DFT results

1. ordered Rb₀.₅K₀.₅MgSb (space group P4mm, #99): PET-OMat-S (machine-learned potential) (remark: without LO-TO splitting) maximum zone-center phonon frequency (no LO-TO splitting) 254 cm⁻¹
2. SrGeSeO6 (space group P312): LDA average high-frequency dielectric constant 3.526, orientationally averaged refractive index in the long-wavelength limit 1.878, birefringence Δn (ne − no) -0.165
3. Hg₂Cd₄Se₂TeS₃ (space group C2, #5), under 2 GPa: r2SCAN cell volume per atom 27.3 Å^3/atom
4. ordered HgSe₀.₈Te₀.₂ (space group R3m, #160), +2.4% axial strain in the [0001] direction: revPBE0 calculated E_gap 0.00 eV
5. PtRhCaO₆ (space group P312, #149): PET-OMat-S (machine-learned potential) shear modulus (VRH average) 39.53 GPa, aggregate Young's modulus Y (VRH) 103.7 GPa, elastic tensor component C11 191.1 GPa, elastic tensor component C12 104.4 GPa, elastic tensor component C13 62.19 GPa, elastic tensor component C33 85.32 GPa
6. CuIr₂Sc₃ (space group P4/mmm, #123): LAK (remark: doubtful) density of states N(E) averaged over approximately EF ± 0.2 eV 0.409 states/eV per atom
7. NbTiSe₄ (space group P2/m, #10), -1% equibiaxial strain in (001): rVV10 (remark: without LO-TO splitting) maximum zone-center phonon frequency (no LO-TO splitting) 293 cm⁻¹
8. TiSn₂Se₄S₂ (space group C2/m, #12): HISS calculated minimum direct band gap 1.254 eV
9. MgAs₂ (space group I4₁22, #98), under 1 GPa: DD-RSH-CAM calculated E_gap 1.45 eV
10. AlPtNb (space group F4̄3m, #216): PBEsol+DMFT max. long-lived d moment (PM state) 0.084 μ_B, max. d-shell μ_inst 1.738 μ_B
11. TiLi₃KS₄ (space group P4̄3m, #215): mTASK electron band mass 2.67 m₀
12. Pt₃YP (space group P4mm, #99): PET-MAD-S 1.6 (machine-learned potential) E_form -1.11 eV atom⁻¹